{"formula": "SnO₂", "sg": "I4̄", "xc": "r²SCAN", "static εr": 5, "experiment": "SnO2 (P42/mnm): static permittivity = 9 (ceramic)"}
{"formula": "BaO", "sg": "P63/mmc", "xc": "r²SCAN", "static εr": 20, "experiment": "BaO (Fm-3m): static permittivity = 34 (298 K)"}
{"formula": "Zn2InPN4", "sg": "Pmn21", "xc": "PBEsol", "static εr": 11}
{"formula": "Zr₂HfSiC₄", "sg": "P3m1", "case": "(112̄0) in-plane biaxial strain of -0.75%", "xc": "r²SCAN", "remark": "doubtful", "static εr": 19}
{"formula": "LuK₂RbBr₆", "sg": "R3", "xc": "r²SCAN", "static εr": 5}
{"formula": "Mg2CdZnSe4", "sg": "Amm2", "xc": "r2SCAN+D4", "static εr": 8}
{"formula": "Mg₃Ba₃SbAs₂H₃", "sg": "R3", "xc": "PBEsol", "static εr": 16}
{"formula": "CuYSe₂", "sg": "R3̄m", "xc": "r²SCAN", "static εr": 10}